Simulation summary

When a substitutional Sc impurity at the Y site (Sc_{Y}) in Pd9 Te1 Y2 [P4/mmm] (1 out of 4) is calculated with BEEF-vdW, the average DOS within approximately ±0.4 eV of the Fermi level is 0.490 states/eV per atom.

We ran OFR2 on a substitutional Br impurity at the Te site (Br_{Te}) (site 1 of 2) in Bi3 Sb1 Te4 Y8 [R3̄m] (1 out of 8) and found that its average DOS within approximately ±0.4 eV of the Fermi level is 0.466 states/eV per atom.

When CaCdFe2Ge4O12 [C2] is calculated with PET-OMat-S (machine-learned potential), the bulk modulus B0 is 95 GPa.

When the Ga1 Ru2 Sc3 (110) surface [P4/mmm] (film thickness 9.1 Å) is calculated with N12, the average DOS within approximately ±0.2 eV of the Fermi level is 0.825 states/eV per atom.

When neutral antisite Al on the Mg sublattice (Al_{Mg}) in Al1 Mg2 Pt4 Si3 [P4̄m2] (relative to the pure elements, supercell of 40 atoms) is calculated with HSE06 hybrid DFT (remark: doubtful: it includes the strain energy of another functional's geometry), the formation energy is 1.0 eV.

We ran mBEEF on Ca1 S3 Se1 Sr1 [Aem2] and found that its volume per atom is 24 Å³/atom.

When a substitutional Mg impurity at the Ge site (Mg_{Ge}) in BGO (bismuth orthogermanate) (1 out of 6) is calculated with r2SCAN meta-GGA, the energy of substitution is 2.4 eV.

We ran PBEsol+U on the Bi2 O6 U1 (112̄0) surface [P3̄m1] (film thickness 5.8 Å) and found that its calculated band gap Eg is 2.4 eV.

We ran DFT-LDA on a substitutional Ca impurity at the Cu site (Ca_{Cu}) in Cd1 Cu2 S4 Si1 [Pmn2₁] (1 out of 8) (remark: doubtful: it includes the strain energy of another functional's geometry) and found that its energy of substitution is -1.3 eV.

We ran DFT (PBEsol) on a neutral Ir vacancy in Ca4Ir [Pm-3m] (40-atom cell) and found that its average DOS within approximately ±0.4 eV of the Fermi level is 0.706 states/eV per atom.

When a (10-10) film of Co2Ni2Cu (about 8 Å thick (on the ordered crystal's own axes), with Ir for the outermost Ni) is calculated with r2SCAN meta-GGA, the total magnetic moment per atom is 1.0 μB/atom.

We ran MACE-MPA-0 (machine-learned potential) on Co1 Cu3 Se4 [P4̄3m] and found that its modulus of rigidity (Hill average) is 14.33 GPa, its VRH Young's modulus is 36.21 GPa, its elastic stiffness constant C11 is 39.67 GPa, its elastic stiffness constant C12 is 18.44 GPa, its elastic stiffness constant C44 is 17.52 GPa and its Poisson's ratio from the Hill-averaged bulk and shear moduli is 0.264.

When As1 S2 Y3 [P3̄m1] is calculated with PET-OMAD-S (machine-learned potential), the bulk modulus B0 is 90 GPa.

When the (100) surface of Sc2Cu2Zn3 [C2/m] (12.5 Å film) is calculated with HSE12s, the calculated band gap Eg is 0.0 eV.

When a substitutional Ga impurity at the Al site (Ga_{Al}) in double perovskite strontium aluminum tantalate (1 out of 4) is calculated with DFT (PBEsol), the calculated max. energy gap near EF is 3.716 eV and the calculated HOMO-LUMO energy gap ΔEHL is 3.716 eV.

We ran HSE06 hybrid DFT on the Mg2 Tl1 (101̄0) surface [P6̄2m] (film thickness 21.1 Å) and found that its calculated band gap Eg is 0.0 eV.

When the Ba2 Hf1 Se4 (100) surface [I4/mmm] (film thickness 12.8 Å) is calculated with HSE06 hybrid DFT, the calculated band gap Eg is 1.4 eV.

We ran r2SCAN meta-GGA on Ag1 Al8 Ti2 W1 [P4mm] and found that its lattice parameter along the a axis is 4.017 Å and its unit cell dimension c is 11.53 Å.

When a neutral Cu vacancy in Sr2CuF6 [Cmce] (36-atom cell) is calculated with HSE06 hybrid DFT (remark: doubtful: the moment doesn't fit the electron count, so bands are partly filled on this k-mesh), the calculated max. energy gap near EF is 3.521 eV, the calculated HOMO-LUMO energy gap ΔEHL is 0.000 eV, the cell spin magnetic moment is 4 Bohr magnetons and the largest atomic spin magnetic moment is 1.190 Bohr magnetons.

We ran r2SCAN meta-GGA on sodium sulfhydrate [R3m] and found that its volume per atom is 17 Å³/atom.

We ran HSE06 hybrid DFT on the (001) surface of ScPd [Cmcm] (8.9 Å film) and found that its average DOS within approximately ±0.2 eV of the Fermi level is 0.624 states/eV per atom.

When the Nb8 Rh1 (110) surface [I4/mmm] (film thickness 6.8 Å) is calculated with DFT-LDA (remark: doubtful: it includes the strain energy of another functional's geometry), the specific surface energy is 2.9 J/m^2.

We ran SevenNet-l3i5 (machine-learned potential) on a neutral Al vacancy (V_{Al}) (site 2 of 3) in Al3 Mo1 Ru4 [P4/mmm] (relative to the pure elements, supercell of 32 atoms) and found that its formation energy is 3.5 eV.

When the C1 In2 Y6 (111) surface [Fm3̄m] (film thickness 22.4 Å) is calculated with DFT (PBEsol), the specific surface energy is 1.1 J/m^2.